{"formula": "PtTeSe/InSe vdW heterojunction", "xc": "r2SCAN+rVV10 with HSE06 band edges", "electron barrier from the lower sheet into the upper [eV]": -0.399}
{"formula": "CuAlTe2(110) [I-42d] on top of InAs(110) [F-43m]", "xc": "r2SCAN+rVV10", "work of separation [J/m²]": 1.19, "shortest distance across [Å]": 2.34, "interface dipole [eV]": 0.17}